Simulation summary

According to r²SCAN, the (111) face of calcium metavanadate (C2/m, No. 12) (O termination above O and O) has a Δz of surface O (positive away from the slab center) of -0.03 angstrom.